DFT (LDA) predicts that niobium disulfide in #164 has a density of states within about 0.2 eV of the Fermi level of 0.534 states/eV per atom and a mean Fermi velocity of 4.938 10⁵ m/s. DFT (LDA) predicts that the (11-20) surface of Si2CGe in P3m1 (5.1 Å film) has a density of states within about 0.2 eV of the Fermi level of 0.442 states/eV per atom.